First-principles data

Compound, Functional, Remark, Step-down hop rate per path at 25 °C [s⁻¹], Step-down hop rate per path at 100 °C [s⁻¹], Step-down hop rate per path at 250 °C [s⁻¹], Step-down hop rate per path at 400 °C [s⁻¹]
single Mn adatom at a type-A step edge (square microfacet) of Au(111), transition-state theory on RPBE with r2SCAN+rVV10's prefactor, the same calculation in r2SCAN+rVV10 missed its lab check on barriers, 3.4e+06, 5e+07, 1.1e+09, 5.9e+09
single Mg atom adsorbed at the B step edge (triangular microfacet) of Ti(0001), transition-state theory on RPBE with PBEsol's prefactor, the same calculation in r2SCAN+rVV10 missed its lab check on barriers, 2.4, 630, 360000, 1.2e+07
a single Nb adatom at a close-packed step of Rh(100), transition-state theory on r2SCAN+rVV10 with PBEsol's prefactor, this method missed its lab check on barriers; the program warned about an electronic state; the slab's magnetism may be an artefact, 4.3e-19, 6.3e-13, 6.9e-06, 0.054
a single Nb adatom at an A step (with a square microfacet) of Co(0001), transition-state theory on r2SCAN+rVV10 with RPBE's prefactor, this method missed its lab check on barriers, 0.00011, 0.20, 1100, 130000